PBEsol+SOC gives LaYGaAl (F$\bar{4}$3m, cubic) a formation energy of -0.5 eV/atom.